{"formula": "interstitial S in the Ru(10-10) subsurface", "case": "S coverage of 1.4 atoms/nm², most favorable site 2.15 to 4.3 Å beneath the surface", "xc": "r²SCAN+rVV10 on rescaled rev-vdW-DF2 geometries", "remark": "the same calculation in rev-vdW-DF2 missed its lab check on pure metals; metastable, as a structure with a displaced host atom lies lower", "S absorption energy relative to H2S(g) − H2(g) (negative if exothermic) [eV]": 3.84, "ΔE vs. S(ads) [eV]": 6.73}
{"formula": "reaction SiF3-SiH2PH2 + HF2⁻ in water that cleaves the Si-Si bond (cluster model of P-doped silicon)", "case": "3 additional explicit water molecules, 1 M etchant, associative mechanism", "xc": "LC-ωPBE-D3(BJ)/SMD//B3LYP-D4", "remark": "this method missed its lab check; in ωB97M-V/SMD it lies below a neighboring minimum, so is no barrier from that side", "ΔG_TS4 relative to the sum of the isolated reactants (transfer of 2 H, T = 25 °C) [kJ mol⁻¹]": 34.4}